1. single Ir adatom at an Ni-substituted A-type step of Ir(111), with every second edge atom replaced by Ni: transition-state theory on PBEsol (remark: the same calculation in r2SCAN+rVV10 missed its lab check on barriers; the adatom is metastable, as it's lower once it enters or rearranges the surface; the added element's arrangement is assumed; the prefactor is assumed, and may be tenfold off) step-down rate per path via exchange with a step-edge atom at 25 °C 1.3e+09 s⁻¹, step-down rate per path via exchange with a step-edge atom at 100 °C 6.1e+09 s⁻¹, step-down rate per path via exchange with a step-edge atom at 250 °C 3.6e+10 s⁻¹, step-down rate per path via exchange with a step-edge atom at 400 °C 9.8e+10 s⁻¹